Calculated properties

According to r2SCAN, Be24C9N4 (I4/mmm) has a ΔH_f of -0.49 eV atom⁻¹.
At the r2SCAN level, CaRuSb (P4/nmm) shows a calculated band gap E_g of 0.00 eV.
According to r2SCAN, Li3InV2O8 (P4332) has a total magnetic moment per atom of 0.00 μ_B/atom.
At the r2SCAN level, Zn13Ga2O16 (I4/mmm) shows a ΔH_f of -1.60 eV atom⁻¹.
According to r2SCAN+rVV10, AgInOF2 (Pnma) has a D_calc of 6.80 g/cm^3, an energy above the convex hull of competing phases of 75 meV atom⁻¹ and an E_coh per atom of 3.92 eV atom⁻¹.
According to r2SCAN+rVV10, a (10-13)-oriented surface of Rb2Na (P63/mmc) has an electron work function of 2.05 eV.
At the r2SCAN level, Rb2ZnZrSeS3 (Cm) shows a ΔH_f of -1.47 eV atom⁻¹.
At the PBEsol level, a (11-21)-oriented surface of PdPt3Bi4 (P-3m1) shows an electron work function of 4.30 eV.
According to r2SCAN+rVV10, a (20-23)-oriented surface of HoErOs4 (P63mc) has a surface formation energy of 2.79 J/m2.
At the r2SCAN+rVV10 level, Ba4Bi2Te (I-42d) shows a volume per atom of 41.9 Å3/atom.
According to r2SCAN, HfPt2CdAs2 (I-42d) has a K_0 of 129 GPa.
At the r2SCAN level, CaCo2Si2 (I4/mmm) shows a ΔH_f of -0.55 eV atom⁻¹.
According to HSE06 with spin-orbit coupling, Be12GeSi8B3C9N3 (P63cm) has a calculated band gap E_g of 1.46 eV.
According to r2SCAN, a (0001)-oriented surface of RbAc5P4Te2 (P-3m1) has an ionization energy of 1.91 eV.
At the r2SCAN level, Zr3Co39Ga38 (P4/m) shows a D_calc of 8.97 g/cm^3, an energy above the convex hull of competing phases of 43 meV atom⁻¹, an E_coh per atom of 4.06 eV atom⁻¹ and a DOS at the Fermi level of 0.31 per eV per atom.
At the r2SCAN level, Au4Ge3P5 (Pc) shows a volume per atom of 19.7 Å3/atom.